First-principles data

At the HISS level, a Si dangling bond (backed by three C) near the interface of SiO2 on the polar faces of 4H-SiC (model 3) (0.6 Å into the 4H-SiC from interface 1, the Si face, (0001), of 4H-SiC against SiO2, total charge 0, reaction: Si-H → bare Si + H on a nearby anion) (remark: one path at one site in one model; the same calculation in HSE06 missed its lab check) shows a forward energy barrier of 3.54 eV, a backward barrier of 0.13 eV and a reaction energy of 3.41 eV.

At the r²SCAN+rVV10 level, oxygen vacancy (V_O) close to the interface between amorphous Al2O3 and amorphous SiO2 (2.6 Å into the amorphous Al2O3 from interface 1, total charge 0, reaction: the O vacancy + H2 → 2 H on its cations) (remark: one path at one site in one model; not checked against measurements) shows a forward energy barrier of 0.20 eV, a backward barrier of 2.33 eV and a reaction energy of -2.14 eV.

At the hybrid DFT (HSE06) level, an unsaturated As bond with As, Ga and In back-bonds, one each, near the interface of Al2O3 on As-terminated In0.5Ga0.5As(001) (1.3 Å into the In0.5Ga0.5As from interface 1, the upper As-terminated (001) face of In0.5Ga0.5As against Al2O3, total charge 0, reaction: As-H + NH3 → As-NH2 + H2) (remark: one path at one site in one model; may include a change elsewhere in the stack; not checked against measurements) shows a forward energy barrier of 2.17 eV, a backward barrier of 1.00 eV and a reaction energy of 1.18 eV.

According to DFT (r2SCAN), an O vacancy near the interface of HfSiO4 on Si(001) (2.7 Å into the amorphous HfSiO4 from interface 1, the upper (001) face of Si against HfSiO4, total charge +1, reaction: H in the O vacancy → the vacancy + H on a nearby anion) (remark: one path at one site in one model; not checked against measurements) has a forward energy barrier of 1.92 eV.

At the r²SCAN+rVV10 level, an O vacancy near the interface of HfO2/SiO2 on Si0.5Ge0.5(001) strained to Si (0.3 Å into the Si0.5Ge0.5 from interface 1, the upper (001) face of Si0.5Ge0.5 against SiO2, total charge 0, reaction: Si-Si + H2O → Si-OH + H-Si) (remark: one path at one site in one model; not checked against measurements) shows a forward energy barrier of 3.21 eV, a backward barrier of 1.60 eV and a reaction energy of 1.61 eV.

According to LC-ωPBE, a Si₂Ge-back-bonded Ge dangling bond near the interface of SiO2 with strain-free Si0.5Ge0.5(001) (1.4 Å into the Si0.5Ge0.5 from interface 1, total charge 0, reaction: Ge• + H2O → Ge-OH + H) (remark: one path at one site in one model; the released atom ends up bonded, not free; not checked against measurements) has a forward energy barrier of 1.73 eV, a backward barrier of 1.02 eV and a reaction energy of 0.71 eV.

At the HISS level, V_O near the interface of orthorhombic HfO2 with its (100) face on amorphous Al2O3 (0.0 Å into the amorphous Al2O3 from interface 1, total charge +1, reaction: H in the O vacancy → the vacancy + H on a nearby anion) (remark: one path at one site in one model; not checked against measurements) shows a forward energy barrier of 3.00 eV.

According to DFT (r2SCAN), trivalent Si center back-bonded to two Si atoms and one O atom near the Si(001)/HfO2 interface (0.4 Å into the Si from interface 1, the upper (001) face of Si against HfO2, total charge 0, reaction: Si-H + HF → Si-F + H2) (remark: one path at one site in one model; not checked against measurements) has a forward energy barrier of 0.65 eV, a backward barrier of 1.67 eV and a reaction energy of -1.03 eV.